Computed values

[DFT-LDA] bilayer of SnSSe (S-Sn-Se from the bottom) on SnSSe (Se-Sn-S from the bottom) midway between AcB CaB and AcB AbC stacking, stacking notation starts at the bottom, capitals mark anions (remark: not checked against measurements): energy relative to AcB CaB stacking = 26.77 meV per unit cell, d_int (distance between the layers' facing atomic planes) = 2.864 Å
[HSE06-D3(BJ) on r2SCAN+rVV10 geometries] a bilayer of HfSSe (S-Hf-Se from the bottom) on HfSSe (Se-Hf-S from the bottom) in AcB BcA stacking, sites lettered from the bottom, anions in capitals (remark: not checked against measurements; sensitive to the layer spacing, which this method didn't relax): energy relative to AcB CaB stacking = 100.58 meV per unit cell